Simulation summary

With HSE06, we obtain for nitrogen incorporated in place of oxygen in the amorphous InGaZnO₄ network (O site with Zn–O = 1.97 Å and In–O = 2.06, 2.20, 2.21 Å before defect formation) (remark: a learned potential made the glass; not checked against measurements, and a related check on crystals missed; the RPA puts such levels lower in energy; one site in one model) a (−1/+1) transition level below the conduction band of 1.42 eV.